Mn4AuC2As (P-6m2, No. 187), (11-20) surface plane, t_film = 7.4 Å
functional: r2SCAN
mean nearest-neighbour (NN) spacing: 2.111 angstrom
geometric slab thickness excluding atomic radii: 7.000 angstrom
closest atom–atom distance: 1.911 angstrom

BaDy2NiO5 (Immm, No. 71), (100) surface plane, t_film = 3.7 Å
functional: PBEsol
mean nearest-neighbour (NN) spacing: 2.147 angstrom
geometric slab thickness excluding atomic radii: 2.706 angstrom
closest atom–atom distance: 2.021 angstrom

YPdBi2 (P4/nmm, No. 129), (100) surface plane, t_film = 9.2 Å
functional: r2SCAN
mean nearest-neighbour (NN) spacing: 2.880 angstrom
geometric slab thickness excluding atomic radii: 8.248 angstrom
closest atom–atom distance: 2.745 angstrom

NaHgPS4 (I-4, No. 82), (100) surface plane, t_film = 12.7 Å
functional: PBEsol
mean nearest-neighbour (NN) spacing: 2.205 angstrom
geometric slab thickness excluding atomic radii: 11.51 angstrom
closest atom–atom distance: 1.979 angstrom